DFT results

At the ωB97X-D3(BJ) level, the gas-phase protolysis SiCl(CH3)3 + HI → SiI(CH3)3 + HCl shows an entropy of the singlet transition state relative to the separated reactants at 298 K and 1 bar of -137.8 J/(mol K) and a ΔZPVE from the separated reactants to the singlet TS of 3.4 kJ/mol. According to binary-encounter-Bethe (BEB) theory on Hartree-Fock orbitals with an ωB97M-V threshold, gaseous SbH2(SH) (name: dihydrido(sulfanyl)antimony) (remark: not checked against measurements) has an electron-impact ionization rate constant (Maxwellian EEDF, T_e = 2 eV) of 4.4e-16 m³/s, an electron-impact ionization rate constant (Maxwellian EEDF, T_e = 3 eV) of 3.2e-15 m³/s, an electron-impact ionization rate constant (Maxwellian EEDF, T_e = 5 eV) of 1.9e-14 m³/s and an electron-impact ionization rate constant (Maxwellian EEDF, T_e = 10 eV) of 8.3e-14 m³/s. According to ωB97M-V//ωB97X-D3(BJ), the gas-phase dissociation BH2(OEt) → BH2 + OEt (remark: not checked against measurements; a structure keeps a stray imaginary mode) has a BDE(0 K) of 5.99 eV. At the transition-state theory with Eckart tunneling on ωB97M-V//ωB97X-D3(BJ) level, the gas-phase oxygen transfer RuO4 + CO → RuO3 + CO2 (remark: this method missed its lab check on rates; spin-contaminated; a far lower saddle may exist) shows a log10 of the high-pressure-limit rate constant (cm³ molecule⁻¹ s⁻¹) at 100 °C of -27.5, a log10 of the high-pressure-limit rate constant (cm³ molecule⁻¹ s⁻¹) at 200 °C of -24.2, a log10 of the high-pressure-limit rate constant (cm³ molecule⁻¹ s⁻¹) at 300 °C of -22.1 and a log10 of the high-pressure-limit rate constant (cm³ molecule⁻¹ s⁻¹) at 400 °C of -20.5. At the HSE06 level, the silicon–vacancy complex (SiAl–VAl) in α-Al₂O₃ [No. 167] (charge 0, spin 1, about C1 symmetry, nucleus: O with 3 Al at 1.87 to 1.94 Å, with the most spin, mean of 2 alike) shows an oxygen-17 hyperfine interaction tensor eigenvalue closest to zero of 35.4 MHz, a ¹⁷O principal hyperfine coupling constant (middle by magnitude) of 35.6 MHz, a ¹⁷O A-tensor eigenvalue of largest magnitude of -148 MHz and a core-polarisation term of the isotropic ¹⁷O HFCC of 51.3 MHz. At the ωB97X-D3(BJ) level, the gas-phase ligand exchange Ti(N(CH3)2)3Cp + BH3 → TiH(N(CH3)2)2Cp + BH2N(CH3)2 shows a reacting Ti-N bond length in reactant 1 of 1.91 Å, a MBO of the reacting Ti–N bond in reactant 1 of 1.00, a Hirshfeld charge q_Ti in reactant 1 of 0.44 e, a length of the reacting B–H bond in the second reactant of 1.20 Å, a Mayer bond order of the reacting B-H bond in the second reactant of 0.98 and a net atomic charge of B in the second reactant from Hirshfeld analysis of 0.18 e. According to r2SCAN, Ni substituting for Ru at the Σ5 (310)[001] symmetric tilt grain boundary in CsCl-type RuAl (substituting for Ru 3.2 Å from the boundary plane, one solute atom per 0.84 nm²) (remark: not checked against measurements) has a segregation energy relative to a substitutional site in bulk RuAl (negative = favorable segregation) of 0.22 eV. According to r2SCAN, a substitutional cobalt impurity at the indium site (CoIn) in zinc blende InP (charge -1, 3 unpaired electrons) has an isotropic on-site force constant of Co of 8.5 eV/Å². According to harmonic transition-state theory on rev-vdW-DF2, the surface step [AlH₂(Me-amd)]_ads → [AlH₂]_ads + [Me-amd]_ads on the Rh(111) facet (Me-amd: N,N'-dimethylacetamidinate) (remark: this method missed its lab check on barriers; a bond is so stretched that an adsorbate may be little more than its pieces) has a log10 k_fwd (s⁻¹) at 200 °C of 2.8, a log10 k_fwd (s⁻¹) at 300 °C of 4.0, a log10 k_fwd (s⁻¹) at 400 °C of 4.9 and a log10 of the site-normalized backward rate constant in s⁻¹ at unit coverages, 300 °C of 11.3. According to PBEsol, interstitial B at the RuAl(110)/Si-terminated 3C-SiC(111) interface (one solute atom per 1.64 nm², matched at 13:20 surface cells, rotated by 16.1°, SiC strained by 0.8% and -1.3%) (remark: not checked against measurements; an idealized interface, with no sites tried inside the SiC) has a ground-state-site segregation energy from an interstitial site in bulk RuAl (negative if energetically favourable) of -1.52 eV. At the PBEsol level, Nb₃Si [No. 82] (r2SCAN structure) shows a specific Sharvin conductance, (001) plane of 0.203 ×10¹⁵ S/m², a specific Sharvin conductance, (100) plane of 0.242 ×10¹⁵ S/m², a specific Sharvin conductance, (110) plane of 0.242 ×10¹⁵ S/m², a specific Sharvin conductance, (101) plane of 0.219 ×10¹⁵ S/m² and a specific Sharvin conductance, (111) plane of 0.224 ×10¹⁵ S/m². At the ωB97M-V//r2SCAN+rVV10 level, TiCl₄ on clean monoclinic HfO₂(-111) (coverage 0.76 per nm², intact) (remark: not checked against measurements) shows a ΔE_ads (negative means binding) of -3.31 eV.